* 3C-carborundum, substitutional silver on the carbon site: r2SCAN with HSE06 band edges (remark: an unsure finite-size correction; such peaks were too low in GaN) peak emission energy E$_{em}$ for hole capture at charge +2 (if radiative) 0.76 eV